With at 0 K, r2SCAN, we obtain for WSb2O7 (Pc) a largest clamped electro-optic coefficient of 17.94 pm/V, a clamped (n³r)_max of 218.1 pm/V and a maximum clamped n³r/ε (ε along the applied field) of 9.30 pm/V. With r2SCAN+rVV10, we obtain for ReTc₅Sn₂As₁₂ (P4̄2m) a mass per unit volume of 8.77 g/cm³, a formation energy with respect to competing phases of 18 meV per atom and an atomisation energy per atom of 4.50 eV atom⁻¹. With r2SCAN+rVV10, from the optical spectrum, we obtain for Sr2AgO3 (Immm) a Drude plasma energy ħω_p of 2.74 eV. Calculations on BaAuGe (P6₃/mmc) with r2SCAN+rVV10 yield a maximum directional plasma frequency ωp,max of 5.23 eV and a range of the plasma energy ħω_p over all directions (highest minus lowest) of 3.55 eV. With r2SCAN meta-GGA, we obtain for Ag₂PbBr₄ (Cmmm) a calculated energy band gap of 1.62 eV. With r2SCAN+rVV10, we obtain for Sb₂Se₃ (P6₃mc) a calculated energy band gap of 0.52 eV. In experiments on Sb2Se3 (phase not stated), the band gap is 1.2 eV (direct, approximate). Calculations on HfSb₂Se₅ (P3̄m1) with r2SCAN+D4 yield an electron band mass of 0.64 m0. With r2SCAN+rVV10, we obtain for Hg5P2Cl4 (I-4) a mass per unit volume of 6.21 g/cm³, a formation energy with respect to competing phases of 68 meV per atom and an atomisation energy per atom of 1.96 eV atom⁻¹.